crystal & space group & system & lab value & functional & result \\
\hline
SrCd$_{4}$Se$_{2}$S$_{3}$ & Immm, No. 71 & - & - & evGW0@PBEsol & computed minimum direct band gap 1.243 eV \\
HgPb2I4 & C2/m & - & - & HSE06 & computed minimum direct band gap 2.683 eV; orientationally averaged effective hole mass (harmonic average) 0.838 m_e \\
MgGeP2 & P-4m2 & -1.5% uniaxial strain along [100] & unstrained MgGeP2 (sphalerite, F-43m): band gap 2.0 eV & HSE03 & computed minimum direct band gap 0.854 eV; total energy per atom referenced to zero strain 1.940 meV atom⁻¹; longitudinal stress in uniaxial tension (+) or compression (−) -1.825 GPa \\
NBrCl & P$\bar{1}$, No. 2 & +2.4% biaxial strain in the (100) plane & - & evGW@r²SCAN & computed minimum direct band gap 5.528 eV \\
FrNa$_{2}$I$_{2}$Br & Cm, No. 8 & - & - & PBEsol & computed minimum direct band gap 3.156 eV \\
SnSi3 & P3m1 & -1% uniaxial strain along [0001] & - & HSE06 & computed minimum direct band gap 0.620 eV \\
Bi$_{2}$O$_{2}$S & Pnnm, No. 58 & -0.5% uniaxial strain along [001] & - & RS-DDH & computed minimum direct band gap 1.994 eV \\
Ge$_{2}$Si & Imm2, No. 44 & - & - & TASK & computed minimum direct band gap 1.744 eV \\
ZrSi$_{2}$C$_{3}$ & Imm2, No. 44 & -2.4% biaxial strain in the (100) plane & - & r²SCAN-L & computed minimum direct band gap 0.358 eV \\
InGaSTe2 & Cc & - & - & TPSSh & computed minimum direct band gap 2.021 eV \\
BeHg$_{2}$Zn$_{2}$Se$_{5}$ & I$\bar{4}$m2, No. 119 & +1.2% uniaxial strain along [100] & - & HSE06 & computed minimum direct band gap 1.316 eV; total energy per atom referenced to zero strain 0.729 meV atom⁻¹; longitudinal stress in uniaxial tension (+) or compression (−) 0.805 GPa \\
ZnAlSiN$_{3}$ & P2$_{1}$, No. 4 & - & - & r2SCAN & computed minimum direct band gap 4.328 eV \\